3C-SiC (space group F-43m), Ni on Si's site, 3C polytype, charge +1, spin 1/2, about C3v symmetry, nucleus: C with 4 Si at 1.88 to 1.89 Å, 4.72 Å from the atom with the most spin, mean of 3 alike / r²SCAN on HSE06 geometries (remark: in a test radical the isotropic part was over 25% off the all-electron value) / A_iso(¹³C): 10.8 MHz / ¹³C anisotropic hyperfine parameter b (A∥ = a + 2b): 2.84 MHz
diamond (C), nearest-neighbor Mg_C–Sn_C pair, charge +2, spin 1, about C3v symmetry, nucleus: C with 4 C at 1.51 to 1.56 Å, 1.51 Å from the atom with the most spin, mean of 6 alike / DD-PBE0 on HSE06 geometries (remark: probably depends on the cell's size) / A_iso(¹³C): -3.65 MHz / ¹³C anisotropic hyperfine parameter b (A∥ = a + 2b): 1.14 MHz / local spin population from Voronoi analysis: 0.012 electrons